Calculated properties

Within B3LYP-D4/C-PCM, the first transition state in the aqueous cleavage of the Si-O bond of Si(OSiH3)2(CH3)-OSiH3 (a cluster model of a low-k organosilicate) by HF with H3O⁺ (3 further explicit waters, etchant at 1 mol/L, its parts already together, associative path; at this point: Si-F forms and 2 H transfers) is found to have a Si–O distance to the leaving group of 1.756 Å, a modulus of the imaginary frequency ω<sub>i</sub> of 158 cm⁻¹, a bond-forming Si–F distance of 2.057 Å and an attack angle relative to the bond to the leaving group of 176 deg.